{"formula": "Ca₄GeN₄", "sg": "No. 14", "case": "carbon dopant on a nitrogen site (C_N), Wyckoff position 4e at (0.4, 0.52, 0.61)", "xc": "hybrid DFT (HSE06)", "remark": "further charges may be stable", "charge-state transition level (3+/2+) referenced to the VBM [eV]": 0.89, "charge-state transition level (3+/2+) under the CBM [eV]": 1.57, "charge-state transition level (2+/+) referenced to the VBM [eV]": 1.46, "charge-state transition level (2+/+) under the CBM [eV]": 1.00, "charge-state transition level (+/−) referenced to the VBM [eV]": 1.74, "charge-state transition level (+/−) under the CBM [eV]": 0.72}